crystal & symmetry & case & functional & result \\
\hline
Si$_{2}$P$_{2}$O & Cmc2$_{1}$, no. 36 & biaxially strained by +2% in the (001) plane & PBE & hole mass (harmonic mean over directions) 0.963 m_e; energy relative to the unstrained cell 5.419 meV/atom; mean in-plane stress, positive in tension 2.264 GPa \\
ZrPtGe & F$\bar{4}$3m, no. 216 & - & PBE & static dielectric constant 21 \\
CsTlPtCl$_{3}$Br$_{3}$ & R3m, no. 160 & - & r²SCAN & formation energy -1.2 eV per atom \\
Zn4InGaO7 & P63/mmc & +2.4% biaxial strain in the (0001) plane, other dimensions held & PBE & electron effective mass 0.15 electron masses \\